Task: estimate the DFT (r2SCAN) result for Heusler TmAu₂In.
Answer: bulk modulus B 108 GPa

Task: estimate the DFT (r2SCAN) result for Mg₂InAlF₈ [No. 12].
Answer: valence-band separation E_v1 − E_v2 2.90 eV

Task: estimate the DFT (r2SCAN) result for HfTi3N2 [Amm2].
Answer: enthalpy of formation -1.4 eV per atom

Task: estimate the DFT (r2SCAN) result for LaInIrO₆ [No. 163].
Answer: G 45.6 GPa, E 123 GPa, Poisson's ratio ν 0.34, calculated density 7.01 g/cm^3, K 124 GPa and universal elastic anisotropy index 0.72

Task: estimate the r2SCAN+rVV10 result for AgBiSe₃ [No. 63].
Answer: CIELAB lightness L* 71, CIELAB a* 2, b* (CIELAB color) -4 and chroma (C*_ab) 5

Task: estimate the r2SCAN+rVV10 result for Cs₅AsP₄S₁₂ [No. 84].
Answer: C16 0.0 GPa

Task: estimate the r2SCAN+rVV10 result for VOF₃ [No. 33].
Answer: average electron effective mass 25.00 m₀

Task: estimate the r2SCAN+rVV10 shifted to the HSE06 gap result for AuAsSe [P21/c].
Answer: refractive index (589 nm, 41° from c) 3.05, principal refractive index at 589 nm (21° from a) 4.99 and refractive index along the b axis at 589 nm 6.03